Calculated properties

According to r2SCAN+rVV10, a free-standing (001) film of 5 cation layers cut from brookite (Pbca) TiO2 (indexed on a 9.2 × 5.4 × 5.1 Å cell, bare) (remark: not checked against measurements) has a ⟨d$_{bond}$⟩ in cation layer 1 from the surface (both faces averaged) of 1.836 Å, a ⟨d$_{bond}$⟩ in cation layer 2 from the surface (both faces averaged) of 1.915 Å and a ⟨d$_{bond}$⟩ in cation layer 3 from the surface (both faces averaged) of 1.941 Å.
At the r2SCAN+rVV10 level, a slab model of the monoclinic HfO$_{2}$ (110) surface (P21/c, free-standing, 8 cation layers) (with 4 H2O taken up on each face per 38 Å² cell) (remark: not checked against measurements) shows a ⟨d$_{bond}$⟩ in cation layer 1 from the surface (both faces averaged) of 2.122 Å, a ⟨d$_{bond}$⟩ in cation layer 2 from the surface (both faces averaged) of 2.124 Å, a ⟨d$_{bond}$⟩ in cation layer 3 from the surface (both faces averaged) of 2.126 Å and a ⟨d$_{bond}$⟩ in cation layer 4 from the surface (both faces averaged) of 2.126 Å.
According to r2SCAN+rVV10, a slab model of the monoclinic ZrO$_{2}$ (110) surface (P21/c, free-standing, 8 cation layers) (at +3% biaxial strain, bare) (remark: not checked against measurements) has a ⟨d$_{bond}$⟩ in cation layer 1 from the surface (both faces averaged) of 2.093 Å, a ⟨d$_{bond}$⟩ in cation layer 2 from the surface (both faces averaged) of 2.149 Å, a ⟨d$_{bond}$⟩ in cation layer 3 from the surface (both faces averaged) of 2.144 Å and a ⟨d$_{bond}$⟩ in cation layer 4 from the surface (both faces averaged) of 2.155 Å.
According to r2SCAN+rVV10, an isolated slab with 4 metal-atom layers built from bulk ferroelectric Pca21 Hf$_{0.5}$Zr$_{0.5}$O$_{2}$ in the (110) orientation (polar axis c, Hf and Zr in alternate planes, bare) (remark: not checked against measurements) has a ⟨d$_{bond}$⟩ in cation layer 1 from the surface (both faces averaged) of 2.068 Å and a ⟨d$_{bond}$⟩ in cation layer 2 from the surface (both faces averaged) of 2.127 Å.
According to r2SCAN+rVV10, a theta-Al$_{2}$O$_{3}$ (010) slab model (space group C2/m, 5 cation layers, no substrate) (indexed on a 11.8 × 2.9 × 5.6 Å cell, bare) (remark: not checked against measurements; it may have no barrier to the lower form; only metastable) has an average nearest-neighbour bond length in cation plane 1 starting from the higher-vacuum-level face of 1.745 Å, an average nearest-neighbour bond length in cation plane 2 starting from the higher-vacuum-level face of 1.801 Å, an average nearest-neighbour bond length in cation plane 3 starting from the higher-vacuum-level face of 1.853 Å, an average nearest-neighbour bond length in cation plane 4 starting from the higher-vacuum-level face of 1.848 Å and an average nearest-neighbour bond length in cation plane 5 starting from the higher-vacuum-level face of 1.743 Å.
According to r2SCAN+rVV10, a (001)-oriented freestanding β-Ga$_{2}$O$_{3}$ (C2/m) film 8 cation layers thick (indexed on a 12.2 × 3.0 × 5.8 Å cell, bare) (remark: not checked against measurements) has a ⟨d$_{bond}$⟩ in cation layer 1 from the surface (both faces averaged) of 1.922 Å, a ⟨d$_{bond}$⟩ in cation layer 2 from the surface (both faces averaged) of 1.923 Å, a ⟨d$_{bond}$⟩ in cation layer 3 from the surface (both faces averaged) of 1.926 Å and a ⟨d$_{bond}$⟩ in cation layer 4 from the surface (both faces averaged) of 1.930 Å.
According to r2SCAN+rVV10, a (001)-cut slab of alpha-PbO$_{2}$-type GeO$_{2}$ (Pbcn) with 10 cationic layers and vacuum on both sides (indexed on a 4.3 × 5.3 × 4.8 Å cell, bare) (remark: not checked against measurements) has a ⟨d$_{bond}$⟩ in cation layer 1 from the surface (both faces averaged) of 1.780 Å, a ⟨d$_{bond}$⟩ in cation layer 2 from the surface (both faces averaged) of 1.883 Å, a ⟨d$_{bond}$⟩ in cation layer 3 from the surface (both faces averaged) of 1.889 Å, a ⟨d$_{bond}$⟩ in cation layer 4 from the surface (both faces averaged) of 1.891 Å and a ⟨d$_{bond}$⟩ in cation layer 5 from the surface (both faces averaged) of 1.890 Å.